Computed values

Task: estimate the r2SCAN+rVV10 result for a surface Rh atom (bonded to 9 Rh, and to 2 C of the adsorbate; 0.1 Å above the adsorbate-free surface's top heavy atom) beside intact adsorbed C2H2 on adsorbate-free Rh(111) (adsorbed at an areal density of 1.01/nm²).
Answer: shortest bond length Rh-Rh 2.67 Å, longest bond length Rh-Rh 2.75 Å and bond length Rh-C (to the adsorbate) 2.14 Å